Calculated properties

According to r²SCAN, Mg<sub>2</sub>Sc<sub>6</sub>N (Fm-3m) has a density of 2.895 g/cm³, a mean distance to the nearest neighbour of 2.439 Å, a lattice constant a of 9.136 Å and a mean distance from the N site to its 6 nearest neighbours of 2.213 Å. According to HSE, Ba<sub>2</sub>Ca<sub>2</sub>SiGeSe<sub>8</sub> (Pm) has a density of 4.476 g/cm³, a mean distance to the nearest neighbour of 2.523 Å, a lattice constant a of 6.924 Å, a lattice constant b of 7.047 Å, a lattice constant c of 8.669 Å and a β of the conventional cell of 107.5 °. At the r²SCAN level, HfTiWN<sub>3</sub> (I4mm) shows a density of 11.83 g/cm³, a mean distance to the nearest neighbour of 2.120 Å, a lattice constant a of 3.081 Å, a lattice constant c of 13.37 Å and a mean distance from the W site to its 6 nearest neighbours of 2.211 Å. At the r²SCAN level, ordered Cd<sub>0.25</sub>Hg<sub>0.75</sub>Te (I-42m) shows a density of 7.173 g/cm³, a mean distance to the nearest neighbour of 2.842 Å, a lattice constant a of 6.568 Å, a lattice constant c of 13.14 Å and a mean distance from Te to its 4 nearest neighbours of 2.845 Å. According to r²SCAN, Ta<sub>3</sub>Nb<sub>2</sub>W (Cmmm) has a density of 14.35 g/cm³, a mean distance to the nearest neighbour of 2.812 Å, a lattice constant a of 4.641 Å, a lattice constant b of 13.95 Å, a lattice constant c of 3.263 Å and a mean distance from Nb to its 8 nearest neighbours of 2.852 Å. According to r²SCAN, BaAu<sub>2</sub>Cu<sub>3</sub> (P6/mmm) has a density of 10.45 g/cm³, a mean distance to the nearest neighbour of 2.741 Å, a lattice constant a of 5.656 Å, a lattice constant c of 4.140 Å and a mean distance from the Au site to its 6 nearest neighbours of 2.636 Å. According to r²SCAN, Cs2TaOBrCl4 (I4mm) has a density of 3.981 g/cm³, a mean distance to the nearest neighbour of 2.577 Å, a lattice constant a of 7.241 Å, a lattice constant c of 10.89 Å, a mean distance from Cl to its nearest neighbour of 2.409 Å and a mean distance from Br to its nearest neighbour of 2.848 Å. At the r²SCAN level, Co3Sn2Ge2 (Immm) shows a density of 8.641 g/cm³, a mean distance to the nearest neighbour of 2.474 Å, a lattice constant a of 3.956 Å, a lattice constant b of 4.582 Å, a lattice constant c of 11.86 Å and a mean distance from the Sn site to its 12 nearest neighbours of 2.832 Å. At the HSE level, Sr<sub>2</sub>FeTaO<sub>6</sub> (Fm-3m) (remark: not the ground state) shows a density of 6.727 g/cm³, a mean distance to the nearest neighbour of 2.142 Å, a lattice constant a of 7.946 Å and a mean distance from Sr to its 12 nearest neighbours of 2.809 Å. According to r²SCAN, LiZn<sub>2</sub>InO<sub>4</sub> (I-42m) has a density of 5.339 g/cm³, a mean distance to the nearest neighbour of 1.988 Å, a lattice constant a of 4.577 Å, a lattice constant c of 9.399 Å and a mean distance from the In site to its 4 nearest neighbours of 2.066 Å. According to GGA-PBEsol, Ti3Zn2Al (P2/m) has a density of 5.515 g/cm³, a mean distance to the nearest neighbour of 2.763 Å and a mean distance from Al to its 12 nearest neighbours of 2.779 Å. At the r²SCAN level, Sr<sub>2</sub>CAs<sub>2</sub>BrI (Cm) shows a density of 3.918 g/cm³, a mean distance to the nearest neighbour of 2.516 Å, a lattice constant a of 9.206 Å, a lattice constant b of 5.524 Å, a lattice constant c of 9.421 Å and a β of the conventional cell of 105.8 °. According to r²SCAN, NaGaGeSe<sub>3</sub>S (P1) has a density of 3.821 g/cm³, a mean distance to the nearest neighbour of 2.369 Å, a lattice constant a of 6.302 Å, a lattice constant b of 6.343 Å, a lattice constant c of 6.447 Å and a mean distance from S to its 2 nearest neighbours of 2.257 Å. At the r²SCAN level, Cs<sub>2</sub>La<sub>2</sub>ZnCdTe<sub>6</sub> (Amm2) shows a density of 5.095 g/cm³, a mean distance to the nearest neighbour of 3.026 Å, a lattice constant a of 12.27 Å, a lattice constant b of 4.640 Å, a lattice constant c of 17.03 Å and a mean distance from Cd to its 4 nearest neighbours of 2.861 Å. According to r²SCAN, Hf<sub>3</sub>TiCN<sub>3</sub> (Immm) has a density of 11.65 g/cm³, a mean distance to the nearest neighbour of 2.230 Å, a lattice constant a of 4.467 Å, a lattice constant b of 4.505 Å, a lattice constant c of 9.030 Å and a mean distance from the Ti site to its 6 nearest neighbours of 2.249 Å. At the r²SCAN level, Ta3WN4 (P-6m2) shows a density of 15.29 g/cm³, a mean distance to the nearest neighbour of 2.209 Å, a lattice constant a of 2.926 Å, a lattice constant c of 11.46 Å and a mean distance from the W site to its 6 nearest neighbours of 2.190 Å. According to r²SCAN, AgBS<sub>2</sub> (C2/m) has a density of 4.213 g/cm³, a mean distance to the nearest neighbour of 2.015 Å, a lattice constant a of 10.37 Å, a lattice constant b of 7.481 Å, a lattice constant c of 3.858 Å and a β of the conventional cell of 105.6 °. According to GGA-PBEsol, Pb<sub>2</sub>CdSn<sub>3</sub>Se<sub>6</sub> (C2/m) has a density of 7.089 g/cm³, a mean distance to the nearest neighbour of 2.885 Å, a lattice constant a of 18.31 Å, a lattice constant b of 4.227 Å, a lattice constant c of 8.444 Å and a β of the conventional cell of 103.4 °. According to r²SCAN, KSbO<sub>2</sub> (C2/c) has a density of 4.249 g/cm³, a mean distance to the nearest neighbour of 2.145 Å, a lattice constant a of 7.877 Å, a lattice constant b of 8.328 Å, a lattice constant c of 5.598 Å and a β of the conventional cell of 124.8 °. According to r²SCAN, Mg<sub>3</sub>Zn<sub>3</sub>S<sub>2</sub>Se<sub>4</sub> (Cm) has a density of 3.855 g/cm³, a mean distance to the nearest neighbour of 2.428 Å, a lattice constant a of 17.62 Å, a lattice constant b of 4.033 Å, a lattice constant c of 8.085 Å and a β of the conventional cell of 103.3 °. According to GGA-PBEsol, CaPdTe (P-6m2) has a density of 6.390 g/cm³, a mean distance to the nearest neighbour of 2.832 Å, a lattice constant a of 4.501 Å, a lattice constant c of 4.060 Å and a mean distance from the Ca site to its 12 nearest neighbours of 3.298 Å. At the r²SCAN level, Lu<sub>2</sub>PdAl<sub>6</sub> (P-3m1) shows a density of 6.260 g/cm³, a mean distance to the nearest neighbour of 2.651 Å, a lattice constant a of 5.691 Å, a lattice constant c of 5.846 Å and a mean distance from the Lu site to its 18 nearest neighbours of 3.293 Å. According to r²SCAN, SnSiC (Imm2) has a density of 5.130 g/cm³, a mean distance to the nearest neighbour of 2.149 Å, a lattice constant a of 3.516 Å, a lattice constant b of 3.694 Å, a lattice constant c of 15.83 Å and a mean distance from the Sn site to its first shell of neighbours of 2.208 Å. According to r²SCAN, Na<sub>3</sub>LiH<sub>4</sub>Se<sub>4</sub> (P1) has a density of 2.364 g/cm³, a mean distance to the nearest neighbour of 1.922 Å, a lattice constant a of 6.189 Å, a lattice constant b of 6.228 Å, a lattice constant c of 8.175 Å and a mean distance from Li to its 12 nearest neighbours of 3.220 Å. According to HSE, KRbNa2ZrTe4 (P2) has a density of 3.224 g/cm³, a mean distance to the nearest neighbour of 3.044 Å, a lattice constant a of 7.278 Å, a lattice constant b of 7.244 Å, a lattice constant c of 8.025 Å and a β of the conventional cell of 109.9 °. At the GGA-PBEsol level, SiC3O8 (C2) shows a density of 2.667 g/cm³, a mean distance to the nearest neighbour of 1.403 Å, a lattice constant a of 5.882 Å, a lattice constant b of 11.07 Å, a lattice constant c of 4.090 Å and a β of the conventional cell of 116.1 °. At the HSE level, CdMn<sub>2</sub>TiO<sub>6</sub> (R3) shows a density of 5.556 g/cm³, a mean distance to the nearest neighbour of 1.941 Å, a lattice constant a of 5.115 Å, a lattice constant c of 14.49 Å and a mean distance from the Ti site to its 6 nearest neighbours of 1.965 Å. At the r²SCAN level, spinel CdGa2O4 (Fd-3m) shows a density of 6.505 g/cm³, a mean distance to the nearest neighbour of 2.033 Å, a lattice constant a of 8.640 Å and a mean distance from Cd to its 4 nearest neighbours of 2.143 Å. Experiment gives CdGa2O4 (Fd-3m) a density of 6.62 g/cm³ (spinel, X-ray density) and a = 8.59 Å (spinel). According to r²SCAN, Ag<sub>2</sub>PbSe<sub>2</sub>O<sub>8</sub> (R-3m) has a density of 6.523 g/cm³, a mean distance to the nearest neighbour of 1.859 Å, a lattice constant a of 5.579 Å, a lattice constant c of 20.08 Å and a mean distance from the Ag site to its 10 nearest neighbours of 2.760 Å. At the r²SCAN level, Zr2CuSn (P4/mmm) shows a density of 7.711 g/cm³, a mean distance to the nearest neighbour of 3.010 Å, a lattice constant a of 4.337 Å, a lattice constant c of 4.176 Å and a mean distance from the Zr site to its 12 nearest neighbours of 3.029 Å. At the r²SCAN level, Ga<sub>2</sub>AlSb<sub>3</sub> (C222) shows a density of 5.064 g/cm³, a mean distance to the nearest neighbour of 2.660 Å, a lattice constant a of 6.149 Å, a lattice constant b of 18.45 Å, a lattice constant c of 6.149 Å and a mean distance from the Sb site to its 4 nearest neighbours of 2.662 Å. According to GGA-PBEsol, LaYGa<sub>2</sub>Si<sub>2</sub> (P-3m1) has a density of 5.735 g/cm³, a mean distance to the nearest neighbour of 2.619 Å, a lattice constant a of 4.112 Å, a lattice constant c of 8.374 Å and a mean distance from the Si site to its 3 nearest neighbours of 2.389 Å.